DFT results

Within r2SCAN, Ti$_5$Ga$_3$O (No. 193) (remark: the magnetic order is undecided) is found to have a largest atomic moment of 0.38 μB, a magnetisation of 0.00 T, a size of the spin polarisation at Fermi level of 0.00 % and a lead of parallel spins over the best other order of -4 meV per magnetic atom.